Simulation summary

## Hf2ZrC3 (P-3m1)
r2SCAN results
electrical resistivity due to phonon scattering at 300 K in the direction of highest conductivity, calculated with r²SCAN: 14.41 μΩ·cm
resistivity anisotropy ρ_max/ρ_min (r2SCAN): 1.01
ρ_ph(77 K) from Ziman's formula with r2SCAN: 0.95 μΩ·cm
phonon-limited (1/ρ)(dρ/dT) at T = 300 K from r2SCAN: 0.509 % per K
r2SCAN Drude scattering time τ at 300 K: 27.2 fs
r2SCAN plasma frequency: 3.52 eV

## Ta2Si (I4/mcm)
r2SCAN results
electrical resistivity due to phonon scattering at 300 K in the direction of highest conductivity, calculated with r²SCAN: 27.98 μΩ·cm
resistivity anisotropy ρ_max/ρ_min (r2SCAN): 1.55
ρ_ph(77 K) from Ziman's formula with r2SCAN: 6.16 μΩ·cm
phonon-limited (1/ρ)(dρ/dT) at T = 300 K from r2SCAN: 0.362 % per K
r2SCAN Drude scattering time τ at 300 K: 10.2 fs
r2SCAN plasma frequency: 3.63 eV

## LaNi2Si (R-3m)
r2SCAN results
electrical resistivity due to phonon scattering at 300 K in the direction of highest conductivity, calculated with r²SCAN: 12.34 μΩ·cm
resistivity anisotropy ρ_max/ρ_min (r2SCAN): 3.86
ρ_ph(77 K) from Ziman's formula with r2SCAN: 2.68 μΩ·cm
phonon-limited (1/ρ)(dρ/dT) at T = 300 K from r2SCAN: 0.363 % per K
r2SCAN Drude scattering time τ at 300 K: 12.1 fs
r2SCAN plasma frequency: 4.97 eV

## beta-MoB (Cmcm)
r2SCAN results
electrical resistivity due to phonon scattering at 300 K in the direction of highest conductivity, calculated with r²SCAN: 10.56 μΩ·cm
resistivity anisotropy ρ_max/ρ_min (r2SCAN): 1.52
ρ_ph(77 K) from Ziman's formula with r2SCAN: 1.07 μΩ·cm
phonon-limited (1/ρ)(dρ/dT) at T = 300 K from r2SCAN: 0.425 % per K
r2SCAN Drude scattering time τ at 300 K: 8.2 fs
r2SCAN plasma frequency: 6.87 eV